- ZnInAsTe in R3m, (11-20) surface, 10.7 Å film: GGA-PBEsol surface energy per unit area 0.45 J/m^2
- AlCoTi (001) surface in Cmcm, 10.0 Å thick layer: HSE12s (remark: doubtful: it includes the strain energy of another functional's geometry) surface energy per unit area 2.41 J/m^2
- Cd3SSe2 in P63mc, (10-10) surface, 11.0 Å film: PET-OMAD-S (machine-learned potential) surface energy per unit area 0.31 J/m^2
- Ta2MoGa2 in P4/mbm, (100) surface, 13.4 Å film: r2SCAN meta-GGA surface energy per unit area 2.67 J/m^2
- ZnSr (001) surface in Pnma, 9.3 Å thick layer: r2SCAN meta-GGA surface energy per unit area 0.55 J/m^2
- CuCaSb (11-20) surface in P6₃/mmc, 6.6 Å thick layer: r2SCAN meta-GGA surface energy per unit area 0.98 J/m^2
- MoTa₂Ge₂Si₄ (001) surface in C2, 6.6 Å thick layer: MACE-MPA-0 (machine-learned potential) surface energy per unit area 1.56 J/m^2
- AgHfGe₂ (100) surface in P4/nmm, 3.8 Å thick layer: HSE06 hybrid DFT (remark: doubtful: it includes the strain energy of another functional's geometry) surface energy per unit area 1.34 J/m^2